Simulation summary

Nb<sub>2</sub>WMo<sub>6</sub> (space group No. 12) was studied in DFT (r2SCAN), where its imaginary part of the dielectric constant due to interband transitions at 0.5 eV equals 36, its imaginary part of the dielectric constant due to interband transitions at 0.75 eV equals 24, its imaginary part of the dielectric constant due to interband transitions at 1 eV equals 32, its imaginary part of the dielectric constant due to interband transitions at 1.25 eV equals 35, its imaginary part of the dielectric constant due to interband transitions at 1.5 eV equals 34 and its imaginary part of the dielectric constant due to interband transitions at 2 eV equals 28. CaNi<sub>5</sub>Al<sub>7</sub> (space group No. 44) was studied in DFT (r2SCAN), where its imaginary part of the dielectric constant due to interband transitions at 0.5 eV equals 112, its imaginary part of the dielectric constant due to interband transitions at 0.75 eV equals 63, its imaginary part of the dielectric constant due to interband transitions at 1 eV equals 41, its imaginary part of the dielectric constant due to interband transitions at 1.25 eV equals 33, its imaginary part of the dielectric constant due to interband transitions at 1.5 eV equals 23 and its imaginary part of the dielectric constant due to interband transitions at 2 eV equals 14. LaYAu<sub>2</sub> (space group No. 123) was studied in DFT (r2SCAN), where its imaginary part of the dielectric constant due to interband transitions at 3 eV equals 5.0 and its imaginary part of the dielectric constant due to interband transitions at 5 eV equals 7.3. Within DFT (r2SCAN), La<sub>2</sub>YPd<sub>2</sub>AgIn<sub>3</sub> (space group No. 38) is found to have an imaginary part of the dielectric constant due to interband transitions at 0.5 eV of 42, an imaginary part of the dielectric constant due to interband transitions at 0.75 eV of 25, an imaginary part of the dielectric constant due to interband transitions at 1 eV of 29, an imaginary part of the dielectric constant due to interband transitions at 1.25 eV of 37, an imaginary part of the dielectric constant due to interband transitions at 1.5 eV of 28 and an imaginary part of the dielectric constant due to interband transitions at 2 eV of 20.